{"formula": "Ba2TiPbO6", "sg": "Amm2", "case": "+1.5% biaxial strain in the (001) plane", "xc": "r2SCAN meta-GGA", "remark": "doubtful", "hole mass (harmonic mean over directions) [m_e]": 0.830}
{"formula": "VNbSe4", "sg": "Cmmm", "xc": "r2SCAN meta-GGA", "net moment [μB/atom]": 0.28}